Within r2SCAN+rVV10, Pr2OCl3 (space group C2/m) (remark: 4f moments left out) is found to have a total magnetic moment per atom of 0.00 μ_B/atom. Within vdW-DF3-opt2, La2AsCl2 (space group R-3m) is found to have a total magnetic moment per atom of 0.00 μ_B/atom. Al3B8 (space group Pmmm) was studied in DFT (r2SCAN), where its total magnetic moment per atom equals 0.00 μ_B/atom. Mg4Cu4Sn3Ge (space group P-43m) was studied in DFT (r2SCAN), where its total magnetic moment per atom equals 0.00 μ_B/atom. IrAlSi (space group Aea2) was studied in DFT (r2SCAN), where its total magnetic moment per atom equals 0.00 μ_B/atom. Within r2SCAN+rVV10, Ag2HgP8 (space group P2_1/c) is found to have a total magnetic moment per atom of 0.00 μ_B/atom. Within r2SCAN+rVV10, Ca(IO3)2 (space group P2_1) is found to have a total magnetic moment per atom of 0.00 μ_B/atom. Within DFT (r2SCAN), K4Na3LiSi8 (space group P2_1/c) is found to have a total magnetic moment per atom of 0.00 μ_B/atom. half-Heusler TaIrGe was studied in DFT (r2SCAN), where its total magnetic moment per atom equals 0.00 μ_B/atom. CdInAlS4 (space group Imma) was studied in r2SCAN+rVV10, where its total magnetic moment per atom equals 0.00 μ_B/atom. TiB12 (space group Fm-3m) was studied in DFT (r2SCAN), where its total magnetic moment per atom equals 0.00 μ_B/atom. IrGe2 (space group Fm-3m) was studied in rev-vdW-DF2, where its total magnetic moment per atom equals 0.00 μ_B/atom.